Simulation summary

## TlMnVBr₆ (space group P312)
r2SCAN+rVV10 results
remark: doubtful: the run may have ended in a false, metastable or unconverged electronic or spin state
density of states N(E) averaged over approximately E_F ± 0.4 eV: 0.433 states/eV per atom

## IrCu3Al6, (11-20) film, about 8 Å thick, with Co for the outermost Al
PBEsol results
net magnetization: 0.4 μB/atom

## Na2TlBiI6 (space group R3), neutral H interstitial, 30-atom cell
HSE06 results
computed ε(lowest unoccupied) − ε(highest occupied): 1.358 eV
total magnetic moment per cell: 1 Bohr magnetons
maximum site-projected spin moment: 0.456 Bohr magnetons

## MoRh₂Al (space group P4/mmm)
PBEsol results
θ_D^el: 523.9 K

## Zr₃Sc₅Pb₈ (space group Cm)
MS-B86bl results
remark: doubtful: it includes the strain energy of another functional's geometry
energy relative to the composition-weighted average of ScPb and ZrPb in their Pnma forms: 0.409 meV/atom

## ordered InP₀.₁₂₅As₀.₇₅Sb₀.₁₂₅ (space group Cm)
PBE0 results
remark: doubtful
computed widest gap in the density of states around E_F: 0.753 eV
computed ε(lowest unoccupied) − ε(highest occupied): 0.753 eV

## K4OBr2 (space group I4/mmm), S substituting for Br, 1 in 10
r2SCANh results
remark: doubtful: a hybrid seldom loses a moment, so this one has probably kept a false state from its start
computed widest gap in the density of states around E_F: 2.449 eV
computed ε(lowest unoccupied) − ε(highest occupied): 0.000 eV
total magnetic moment per cell: 0.000 Bohr magnetons
maximum site-projected spin moment: 0.187 Bohr magnetons

## CaYPt₂ (space group P4/mmm), (110)-oriented surface, 12.2 Å film
HISS+SOC results
workfunction: 3.2 eV

## Cu₄MnTe₄ (space group I-42m), I substitutional on Te, 1 in 16
PBEsol results
lattice constant a: 5.851 Å
unit-cell parameter c: 11.85 Å
average distance from the dopant site to its 5 nearest neighbors: 2.688 Å
relative change in mean atomic volume: 0.790 %

## ZrTi₄Co (space group P4/mmm)
PBEsol results
density of states N(E) averaged over approximately E_F ± 0.2 eV: 1.029 states/eV per atom
near-E_F spin polarization: -0.50 %
Voigt–Reuss–Hill shear modulus: 47.95 GPa
aggregate Young's modulus Y (VRH): 127.6 GPa
elastic stiffness c11: 217.0 GPa
elastic stiffness c12: 76.25 GPa

## VIrCoAl (space group F-43m), (110)-oriented surface, 4.2 Å film
HSE06 results
net magnetization: 0.5 μB/atom

## CaPdAlSi₂ (space group I-4m2), neutral Pd vacancy defect, 45-atom cell
r²SCAN results
density of states N(E) averaged over approximately E_F ± 0.4 eV: 0.207 states/eV per atom